Calculated properties

- SnVF$_5$ (Immm), spins ferromagnetic: HSE theoretical band gap E$_g$ 2.62 eV
- Mg$_3$SnSi$_2$O$_8$ (C2/m): PBEsol+D3 theoretical band gap E$_g$ 2.25 eV
- CdHg3Zn4Se8 (P3m1), on the lattice of CdHg3Zn4S8: SOGGA theoretical band gap E$_g$ 0.00 eV
- KScTe$_4$ (P4/nbm): MGGAC theoretical band gap E$_g$ 0.32 eV